Computed values

## ScZr4N4 (I4/m, tetragonal), yttrium-on-scandium substitution, on 1 of 4 sublattice sites
DFT-HSE06 results
substitutional energy: 0.57 eV